DFT results

When Be-alloyed rock-salt MgO containing 4 Be in place of Mg per 16 formula units (one SQS realization, zero-stress geometry, s.g. P1, a ≤ b ≤ c in pseudocubic notation) is calculated with GGA-PBEsol (remark: the same calculation in r2SCAN+rVV10 missed its lab check), the polar soft-mode frequency ωSM along a is 383 cm^-1, the soft phonon frequency for polarization along b is 383 cm^-1, the c-axis soft-mode frequency is 424 cm^-1, the fraction of the a-axis ionic permittivity due to the soft mode is 0.08, the Δε_soft/ε_ion along b is 0.10 and the fractional soft-mode contribution to ε_ion along c is 0.07.
We ran r²SCAN+rVV10 on Lu-doped rutile TiO₂ with 2 Lu replacing Ti and 1 O vacancy per 8 formula units (most stable configuration found, fully relaxed cell, orthorhombic Imm2, parent rutile axes with a ≤ b) (remark: this method missed its lab check; undoped rutile TiO2 comes out much too soft) and found that its polar soft-mode frequency ωSM along a is 224 cm^-1, its soft phonon frequency for polarization along b is 224 cm^-1, its c-axis soft-mode frequency is 130 cm^-1, its fraction of the a-axis ionic permittivity due to the soft mode is 0.31, its Δε_soft/ε_ion along b is 0.31 and its fractional soft-mode contribution to ε_ion along c is 0.14.